Compound	Space group	Case	Functional	Remark	Work function [eV]	observed
ZnMg4Ca2	-	slab cut parallel to the (0001) plane, slab thickness of about 15 Å, indexed in the ordered cell, Mg atoms nearest the surface replaced with Cd	GGA-PBEsol	-	4.0	-
orthorhombic ZnPtHf(100) slab	Cmcm, orthorhombic	6.5 Å thick film	GGA-PBEsol	-	4.6	-
TiCoGeSi	Pmn21	(100) surface, 5.7 Å film	r²SCAN	-	4.5	-
MgYAu2	P63/mmc	(10-10) surface, 4.0 Å film	LDA	-	3.4	-
orthorhombic GaZn2Ti3(100) slab	Cmmm, orthorhombic	5.9 Å thick film	HSE12s+SOC	-	3.9	-
orthorhombic Ni2KSb2P2(100) slab	Immm, orthorhombic	12.6 Å thick film	LDA	-	4.1	-
tetragonal NiZnYGe2(100) slab	I-4m2, tetragonal	4.0 Å thick film	GGA-PBEsol	-	4.1	-
ScHfCu	P4/nmm	(100) surface, 7.8 Å film	r²SCAN	-	3.5	-
tetragonal InPd2BaGe(100) slab	P4/nmm, tetragonal	6.7 Å thick film	HSEsol	-	3.4	-
Pt6Cu5Sb	-	(001) film, about 12 Å thick (on the ordered crystal's own axes), with Au for the outermost Cu	SOGGA	-	5.5	-
tetragonal Al3Ni2Ta(110) slab	P4/mmm, tetragonal	8.1 Å thick film	LDA	-	4.7	-
CsF2	-	slab cut parallel to the (001) plane, thickness ~11 Å, Br replacing the outermost F atoms	GGA-PBEsol	-	5.7	-
monoclinic Sn2PtLa2(010) slab	C2/m, monoclinic	7.0 Å thick film	BEEF-vdW	-	3.7	-
W2RuPt	I4/mmm	(100) surface, 7.8 Å film	r²SCAN	-	4.8	-
Zn3Cu2Au4	-	slab cut parallel to the (001) plane, slab thickness of about 12 Å, indexed in the ordered cell, Au atoms nearest the surface replaced with Ag	GGA-PBEsol	-	4.3	-
ruthenium monoboride (RuB)	-	slab cut parallel to the (10-10) plane, with a thickness of about 12 Å	r²SCAN	-	5.1	-
tetragonal Pt2Ta(001) slab	I4/mmm, tetragonal	16.8 Å thick film	OFR2	-	5.3	-
tetragonal Ru2Mg2P(100) slab	P4/mbm, tetragonal	9.0 Å thick film	r²SCAN+SOC	-	3.5	-
monoclinic Cu4Au2Pt3(100) slab	C2/m, monoclinic	8.0 Å thick film	HSE	-	4.8	-
hexagonal Al3CuCa2(10-10) slab	P63/mmc, hexagonal	14.5 Å thick film	r²SCAN	-	2.9	-
Ti5Ru4Zn	P4/mmm	(110) surface, 8.6 Å film	r²SCAN+rVV10	-	4.6	-
orthorhombic Ir2YB2(010) slab	Fddd, orthorhombic	4.6 Å thick film	LDA	-	4.5	-
trigonal NiRu(11-20) slab	P3m1, trigonal	5.2 Å thick film	HSE	doubtful	4.3	-
orthorhombic AlLuSi(110) slab	Cmcm, orthorhombic	14.7 Å thick film	HSE	-	4.3	-
monoclinic Zr2Te(100) slab	C2/m, monoclinic	22.8 Å thick film	r²SCAN+D3(BJ)	-	4.0	-
BaPt2AsSb	P21/m	(100) surface, 9.4 Å film	GGA-PBEsol	-	3.8	-
AlB2-type zirconium boride(10-11) slab	-	6.5 Å thick film	optB88-vdW	-	4.2	ZrB2 (P6/mmm): work function 3.67 eV (extrapolated to 0 K; increases linearly with temperature, thermionic emission)
hexagonal GaMn4C2As(11-20) slab	P-6m2, hexagonal	5.8 Å thick film	GGA-PBEsol	-	4.5	-
tetragonal InPt4(100) slab	I4/m, tetragonal	9.4 Å thick film	mBEEF	-	5.2	-
L10 IrTa(110) slab	-	8.1 Å thick film	HSE	-	4.7	-
rhombohedral Pd2MgSr(11-20) slab	R-3m, rhombohedral	9.0 Å thick film	vdW-DF-C09	-	3.1	-
WRu2Al	Fm-3m	(110) surface, 4.3 Å film	BLYP	-	4.2	-